We ran DFT (r2SCAN) on H8Li2Mg3 [Cmce, No. 64] and found that its hydrogen 1s occupation number per atom is 1.7 and its VBM-referenced center of mass of the occupied H 1s partial DOS is -1.66 eV.
When AgIn3La6 [P21/m, No. 11] is calculated with DFT (r2SCAN), the lanthanum 5d occupation number per atom is 2.2, the lanthanum 5d band centre (filled states only, Fermi level at zero) is -1.41 eV, the lanthanum 4f occupation number per atom is 0.1, the lanthanum 4f band centre (filled states only, Fermi level at zero) is -0.89 eV, the silver 4d occupation number per atom is 9.7 and the silver 4d band centre (filled states only, Fermi level at zero) is -4.91 eV.
When C8H16CuF6N4O4V [P2/c, No. 13] is calculated with r²SCAN+rVV10, the fluorine 2p occupation number per atom is 5.6 and the VBM-referenced center of mass of the occupied F 2p partial DOS is -4.63 eV.
When Cl6CuHRb2 [I4/mmm, No. 139] is calculated with r²SCAN+rVV10, the chlorine 3p occupation number per atom is 5.5 and the VBM-referenced center of mass of the occupied Cl 3p partial DOS is -1.56 eV.
When Ga4LaPd2Rh [R-3m, No. 166] is calculated with DFT (r2SCAN), the palladium 4d occupation number per atom is 9.2, the palladium 4d band centre (filled states only, Fermi level at zero) is -3.72 eV, the gallium 4s occupation number per atom is 1.1, the gallium 4s band centre (filled states only, Fermi level at zero) is -6.90 eV, the gallium 4p occupation number per atom is 2.0 and the gallium 4p band centre (filled states only, Fermi level at zero) is -3.53 eV.
We ran r²SCAN+U on Cr4O24P6Zn3 [P-1, No. 2] and found that its oxygen 2p occupation number per atom is 5.1 and its VBM-referenced center of mass of the occupied O 2p partial DOS is -3.84 eV.
When Zr3P [Pnma] is calculated with DFT (r2SCAN), the zirconium 4d occupation number per atom is 3.1, the zirconium 4d band centre (filled states only, Fermi level at zero) is -1.66 eV, the phosphorus 3p occupation number per atom is 3.7 and the phosphorus 3p band centre (filled states only, Fermi level at zero) is -4.11 eV.
When CeHg2I8Rb [P-1, No. 2] is calculated with r²SCAN+U, the rubidium 4p occupation number per atom is 6.0, the VBM-referenced center of mass of the occupied Rb 4p partial DOS is -10.38 eV, the cerium 5d occupation number per atom is 1.7, the cerium 4f occupation number per atom is 1.2, the VBM-referenced center of mass of the occupied Ce 4f partial DOS is -0.06 eV and the mercury 5d occupation number per atom is 10.
We ran DFT (r2SCAN) on CrMg5Se6 [C2/m, No. 12] and found that its chromium 3d occupation number per atom is 4.7, its VBM-referenced center of mass of the occupied Cr 3d partial DOS is -2.14 eV, its selenium 4p occupation number per atom is 5.3 and its VBM-referenced center of mass of the occupied Se 4p partial DOS is -3.70 eV.
When Ba8Ag2In3 [Cmmm] is calculated with DFT (r2SCAN), the indium 5p occupation number per atom is 3.1 and the indium 5p band centre (filled states only, Fermi level at zero) is -0.93 eV.
When Sc4RhPd2Au [R-3m] is calculated with DFT (r2SCAN), the gold 5d occupation number per atom is 9.6 and the gold 5d band centre (filled states only, Fermi level at zero) is -5.46 eV.
When LaPPd [P63/mmc, No. 194] is calculated with DFT (r2SCAN), the phosphorus 3p occupation number per atom is 3.8 and the phosphorus 3p band centre (filled states only, Fermi level at zero) is -3.44 eV.
When CuZnZr4 [I422, No. 97] is calculated with DFT (r2SCAN), the zirconium 4d occupation number per atom is 3.2, the zirconium 4d band centre (filled states only, Fermi level at zero) is -1.25 eV, the copper 3d occupation number per atom is 9.7, the copper 3d band centre (filled states only, Fermi level at zero) is -3.40 eV, the zinc 3d occupation number per atom is 9.9 and the zinc 3d band centre (filled states only, Fermi level at zero) is -7.24 eV.
We ran DFT (r2SCAN) on GaNi6Zr [P4/mmm, No. 123] and found that its gallium 4p occupation number per atom is 2.6 and its gallium 4p band centre (filled states only, Fermi level at zero) is -4.33 eV.
When Rh4Sn3Sr2Zn [P-4m2, No. 115] is calculated with DFT (r2SCAN), the rhodium 4d occupation number per atom is 8.6, the rhodium 4d band centre (filled states only, Fermi level at zero) is -2.30 eV, the zinc 3d occupation number per atom is 10, the zinc 3d band centre (filled states only, Fermi level at zero) is -7.13 eV, the tin 5s occupation number per atom is 1.5 and the tin 5s band centre (filled states only, Fermi level at zero) is -7.92 eV.
When C9H9BN6O3 [P63/m] is calculated with r²SCAN+rVV10, the carbon 2p occupation number per atom is 2.6, the VBM-referenced center of mass of the occupied C 2p partial DOS is -5.47 eV, the hydrogen 1s occupation number per atom is 0.6, the VBM-referenced center of mass of the occupied H 1s partial DOS is -6.94 eV, the boron 2p occupation number per atom is 1.1 and the VBM-referenced center of mass of the occupied B 2p partial DOS is -5.48 eV.
We ran DFT (r2SCAN) on PdPtY2 [P21/m, No. 11] and found that its yttrium 4d occupation number per atom is 1.9, its yttrium 4d band centre (filled states only, Fermi level at zero) is -2.50 eV, its palladium 4d occupation number per atom is 9.3, its palladium 4d band centre (filled states only, Fermi level at zero) is -3.33 eV, its platinum 5d occupation number per atom is 9.0 and its platinum 5d band centre (filled states only, Fermi level at zero) is -3.52 eV.
We ran DFT (r2SCAN) on AlMgO5P [P21/c, No. 14] and found that its aluminum 3p occupation number per atom is 0.7, its VBM-referenced center of mass of the occupied Al 3p partial DOS is -3.59 eV, its phosphorus 3p occupation number per atom is 1.0, its VBM-referenced center of mass of the occupied P 3p partial DOS is -5.08 eV, its oxygen 2p occupation number per atom is 5.2 and its VBM-referenced center of mass of the occupied O 2p partial DOS is -2.50 eV.
We ran DFT (r2SCAN) on AsCoSc2 [P21/m, No. 11] and found that its scandium 3d occupation number per atom is 1.9, its scandium 3d band centre (filled states only, Fermi level at zero) is -1.98 eV, its cobalt 3d occupation number per atom is 8.0, its cobalt 3d band centre (filled states only, Fermi level at zero) is -1.56 eV, its arsenic 4s occupation number per atom is 1.6 and its arsenic 4s band centre (filled states only, Fermi level at zero) is -11.81 eV.
When Eu3InO6 [Cmc21, No. 36] is calculated with DFT (r2SCAN), the indium 5p occupation number per atom is 0.7, the VBM-referenced center of mass of the occupied In 5p partial DOS is -3.27 eV, the oxygen 2p occupation number per atom is 4.8 and the VBM-referenced center of mass of the occupied O 2p partial DOS is -2.33 eV.
When CoNd2O6Pt [P21/c, No. 14] is calculated with r²SCAN+U, the neodymium 5d occupation number per atom is 1.2, the VBM-referenced center of mass of the occupied Nd 5d partial DOS is -3.68 eV, the cobalt 3d occupation number per atom is 7.2, the VBM-referenced center of mass of the occupied Co 3d partial DOS is -2.93 eV, the platinum 5d occupation number per atom is 7.7 and the VBM-referenced center of mass of the occupied Pt 5d partial DOS is -3.77 eV.
We ran DFT (r2SCAN) on AsCoFe [P-62m, No. 189] and found that its arsenic 4p occupation number per atom is 3.9 and its arsenic 4p band centre (filled states only, Fermi level at zero) is -5.37 eV.
When Pd2SbTe2 [P63/mmc, No. 194] is calculated with r²SCAN+rVV10, the palladium 4d occupation number per atom is 9.2, the palladium 4d band centre (filled states only, Fermi level at zero) is -3.63 eV, the antimony 5s occupation number per atom is 1.7, the antimony 5s band centre (filled states only, Fermi level at zero) is -9.68 eV, the antimony 5p occupation number per atom is 3.2 and the antimony 5p band centre (filled states only, Fermi level at zero) is -3.85 eV.
When In3ZrSe6 [P21/m] is calculated with r²SCAN+rVV10, the indium 5s occupation number per atom is 1.1, the indium 5s band centre (filled states only, Fermi level at zero) is -5.65 eV, the indium 5p occupation number per atom is 1.6, the zirconium 4d occupation number per atom is 2.7, the selenium 4p occupation number per atom is 4.5 and the selenium 4p band centre (filled states only, Fermi level at zero) is -2.47 eV.